Calculations on RuO4 adsorbed on a full inhibitor layer of butyl(dimethylamino)dimethylsilane (bound by SiMe2(nBu)(NMe2) → SiC8H20N* + ½ H2; 1.3 per nm²), less one molecule per cell, on clean Cu(111) (cell footprint 1.48 nm², gas pressure set to 10 Pa) with transition-state theory on optB88-vdW//r2SCAN+rVV10 (remark: not checked against measurements; a better pose may have been missed; with estimated vibrations) yield a log10 of the equilibrium fractional coverage by the intact molecule, ignoring reactions (250 °C) of 0.0.